Computed values

Within PBE0, Ta₂NbSbO₁₀ (Amm2, No. 38) is found to have a theoretical direct gap Eg,dir of 5.283 eV.